harmonic transition-state theory on r2SCAN+rVV10//rev-vdW-DF2 gives the decomposition of surface-bound CH₃CH₂CH₃ to surface-bound CH₃CH₂CH₂ and hydrogen adatom on Rh(211) (remark: the same calculation in rev-vdW-DF2 missed its lab check on barriers; the slab's lower magnetic state isn't used) a log10(k_1/s⁻¹), forward step, T = 200 °C of 8.3, a log10(k_1/s⁻¹), forward step, T = 300 °C of 9.1, a log10(k_1/s⁻¹), forward step, T = 400 °C of 9.7, a log10 of the reverse rate constant in s⁻¹ at 300 °C, per site at unit coverages of 5.7 and a log10 of the fraction of gas-phase collisions with the surface that lead to reaction at 300 °C of -0.3.